First-principles data

PBEsol gives the 8-formula-unit CaTiO<sub>3</sub> perovskite supercell with 4 Ba substituted for Ca and 4 Hf for Ti (SQS, no configurational averaging, zero stress, space group: P1) (remark: not checked against measurements) a highest long-wavelength optical phonon frequency (40-atom cell, no longitudinal-transverse splitting) of 823 cm^-1.